Computed values

According to r2SCAN, BaSeO3 (barium selenite) (P2_1/m) has a ρ_calc of 5.02 g/cc, an E_hull (compound itself excluded from the hull) of -139 meV/atom and an energy of cohesion of 4.68 eV/atom.
At the r²SCAN+U level, V12O29 (C2/m) (remark: the magnetic order is undecided) shows a largest site-resolved magnetic moment of 0.55 Bohr magnetons, a saturation magnetic polarisation Js of 0.05 T, an unsigned degree of spin polarisation at EF of 98 % and an energy by which FM order is favored over the best competing order of 0.0 meV per magnetic atom.